Computed values

When orthorhombic ZrLaSb3 [#57] is calculated with r2SCAN+rVV10, the nearest-neighbour Zr–Sb distance is 2.88 Å, the shortest Sb–Sb bond length is 3.18 Å and the nearest-neighbour La–Sb distance is 3.36 Å.

When rhombohedral ordered Sn0.8Ge0.2Te [#166] is calculated with r2SCAN+rVV10, the nearest-neighbour Ge–Te distance is 3.02 Å and the nearest-neighbour Sn–Te distance is 3.15 Å.

When Ca2YFe4SbO12 [P-1] is calculated with r2SCAN+U, the nearest-neighbour Fe–O distance is 1.82 Å, the nearest-neighbour Sb–O distance is 1.97 Å, the nearest-neighbour Y–O distance is 2.32 Å and the nearest-neighbour Ca–O distance is 2.35 Å.

When BaNi3 [R-3m] is calculated with DFT (r2SCAN), the shortest Ni–Ni bond length is 2.37 Å and the nearest-neighbour Ba–Ni distance is 2.88 Å.

We ran DFT (r2SCAN) on cubic FeMn2As [#216] and found that its nearest-neighbour Fe–As distance is 2.56 Å, its nearest-neighbour Mn–Fe distance is 2.56 Å and its shortest Mn–Mn bond length is 2.56 Å.

When monoclinic VMnK2Cl6 [#14] is calculated with r2SCAN+U, the nearest-neighbour V–Cl distance is 2.52 Å, the nearest-neighbour Mn–Cl distance is 2.54 Å and the nearest-neighbour K–Cl distance is 3.13 Å.

When BaVMo2O8 [P-3m1] is calculated with r2SCAN+U, the nearest-neighbour Mo–O distance is 1.76 Å, the nearest-neighbour V–O distance is 2.05 Å and the nearest-neighbour Ba–O distance is 2.80 Å.

We ran DFT (r2SCAN) on orthorhombic PbTlLiO4 [#74] and found that its nearest-neighbour Li–O distance is 2.09 Å, its nearest-neighbour Pb–O distance is 2.18 Å and its nearest-neighbour Tl–O distance is 2.27 Å.

We ran DFT (r2SCAN) on monoclinic silver polonide (Ag2Po) [#14] and found that its shortest Ag–Ag bond length is 2.87 Å and its nearest-neighbour Ag–Po distance is 2.97 Å.

When TlCrPuO6 [P-31c] is calculated with DFT (r2SCAN), the nearest-neighbour Cr–O distance is 1.95 Å, the nearest-neighbour Pu–O distance is 2.08 Å and the nearest-neighbour Tl–O distance is 2.28 Å.

When C12H9ClN2S [P-1] is calculated with r2SCAN+rVV10, the nearest-neighbour C–H distance is 1.08 Å, the nearest-neighbour C–N distance is 1.31 Å, the shortest C–C bond length is 1.35 Å, the nearest-neighbour C–S distance is 1.73 Å and the nearest-neighbour C–Cl distance is 1.74 Å.

We ran DFT (r2SCAN) on thermessaite (K2AlSO4F3) and found that its nearest-neighbour S–O distance is 1.46 Å, its nearest-neighbour Al–F distance is 1.76 Å and its nearest-neighbour K–O distance is 2.67 Å.